DFT results

1. amorphous 1:4:1 indium-gallium-zinc oxide, Ga atom (bonded to 4 O; 3.02 Å from the defect) at interstitial H (charge -1; as a hydroxyl; nearest metals Ga at 2.3 Å, Zn at 2.6 Å, Ga at 2.6 Å, In at 2.8 Å and Zn at 2.9 Å): HSE06 on r2SCAN geometries (remark: such values missed their lab check; a learned potential made the glass; metals trap two of the electrons, and in HSE06 such forms are almost never as stable as charge +1; includes a lasting rearrangement of the glass) quadrupole coupling C_Q of ⁷¹Ga -15.3 MHz
2. C in Fd-3m, Mg on C's site next to a vacancy of C, net spin 2 μB at charge -2 and 1 μB at charge -3: HISS (remark: an unsure charge correction) mass-weighted displacement ΔQ between the charge states (-2/-3) 0.46 amu^½ Å, largest displacement of an atom between the charge states (-2/-3) 0.07 Å
3. NbB2 in P6/mmm, Y migration by the vacancy mechanism, on Nb's site, paired with a vacancy of Nb: optB86b-vdW on r2SCAN geometries (remark: not checked against measurements; activation energies built on it missed their lab check) migration barrier (within the (001) plane) 5.98 eV, upper bound on the migration barrier (in all three dimensions) 9.80 eV, top of the highest hop in which the guest moves (above the lowest guest-vacancy pair) 5.31 eV
4. bare monoclinic ZrO2(-111), band of the Hf-Cl stretch of Cl bonded to Hf (one mode per cell) at the reacting site after the step HfCl4 → HfCl3* + Cl*, 1.3 nm² cell: PBEsol (remark: such values missed their lab check in r2SCAN+rVV10; the product may have lower forms; less sure, as it couples to atoms that were held) harmonic wavenumber 388 cm-1
5. perovskite BaTiO3 with 4 K for Ba and 4 Nb for Ti in 8 formula units, one quasi-random cell, stress-free, space group Cc, pseudocubic axes a ≤ b ≤ c, single domain at 0 K and fixed strain: LDA (remark: the same calculation in r2SCAN+rVV10 missed its lab check; the cell is polar, so this may be a frozen ferroelectric's response) lowest principal static permittivity 90.8, middle principal static permittivity 102, highest principal static permittivity 148
6. cluster of 3 Al atoms on Si(111) terminated by a single H on each top Si atom, lowest-energy structure found, unreacted with the surface: PBEsol (remark: the same calculation in r2SCAN+rVV10 missed its lab check; the intact adatom is only metastable; rests on an intact structure that is metastable against reacting with the surface; the flat form may be barely stable, or a saddle; the flat form isn't level) binding energy per atom against isolated adatoms (positive if bound) 0.52 eV, energy to detach one atom as an isolated adatom 0.84 eV
7. bare Re(0001), ordered monolayer of the carboxylic acid C13H26O2 (R-COOH → RCOO* + ½ H2, R = dodecyl), 4.36 molecules per nm², 2 per cell: rev-vdW-DF2 (remark: not checked against measurements) reaction energy per molecule (from the uncoated surface and the gas, negative if favourable) -2.38 eV, reaction energy per area (from the uncoated surface and the gas, negative if favourable) -10.4 eV/nm², work function of the uncoated surface 5.29 eV
8. iPrOH adsorbed on hydroxylated β-Ga2O3(010), with 5.8 terminal OH and 5.8 bridging OH per nm², molecular adsorption, coverage 0.73 nm⁻²: ωB97M-V//r2SCAN+rVV10 (remark: not checked against measurements) adsorption energy (negative if bound) -1.16 eV
9. amorphous 2:1:2 indium-gallium-zinc oxide, In atom (neighbours O at 2.03, 2.06, 2.18, 2.19 and 2.58 Å; nearest metal In at 3.18 Å; 2.13 Å from the defect) at an O vacancy with one H 3.6 Å away (charge 0; as H on metal; the missing O was bonded to 1 In, 1 Ga and 1 Zn; the metals nearest to the vacant site are In at 1.9 Å, In at 2.0 Å, In at 2.1 Å, In at 3.3 Å and In at 3.8 Å): LAK on r2SCAN geometries (remark: a learned potential made the glass; this form is never the stable one in HSE06) net s spin on the atom (in its PAW sphere) 0.005 electrons, net p spin on the atom (in its PAW sphere) 0.005 electrons, net d spin on the atom (in its PAW sphere) 0.004 electrons
10. reaction HF + SiH<sub>2</sub>(OH)(GeH<sub>3</sub>) → SiH<sub>2</sub>F(GeH<sub>3</sub>) + H<sub>2</sub>O in aqueous solution, 1 mol dm⁻³ in pure water, undissociated forms, no explicit solvent: PBE0-D3(BJ)/SMD//B3LYP-D4 (remark: checked against only a few measurements; the continuum hydrates HF too weakly) Gibbs energy of reaction at 25 °C -29.4 kJ/mol
11. a 4-atom Sn cluster on bare TiC(100), unreacted with the surface: RPBE (remark: the same calculation in r2SCAN+rVV10 missed its lab check) energy of the heaped or upright form less the flat-lying form 2.01 eV
12. amorphous HfO2 on amorphous In2O3, In atom (bonded to 5 O at 2.11 to 2.34 Å; 2.8 Å from the defect's centre; 3.4 Å into the amorphous In2O3 from the interface) at an O vacancy with 2 N in place of 2 O beside it (charge +5; spin moment 1 μB; 0.7 Å into the amorphous In2O3 from the interface) in a stack: HSE06 (remark: one small model of the interface; includes a wider rearrangement of the stack; an unsure alignment; atoms move off their sites; the defect has rebonded away from its first site) intrinsic-atomic-orbital (IAO) charge of In (ground state) 1.26 e